At the revPBE level, the (100) face of monoclinic Mg2CdO3 in C2/m (13.2 Å thick film) (remark: doubtful: it includes the strain energy of another functional's geometry) shows a surface energy per unit area of 0.43 J m⁻².